Formula & Space group & System & Functional & Result \\
\hline
Fe2Sr2OSe2F2 & #139 & spins alternating (101) planes & DFT-PBEsol & ρ_calc 5.632 g/cc; average nearest-neighbor distance ⟨dNN⟩ 2.348 angstrom \\
Mg2V3O8 & C2/m & +3% biaxial strain in the (001) plane, other dimensions held & hybrid DFT (HSE06) & calculated band-gap energy 2.06 eV \\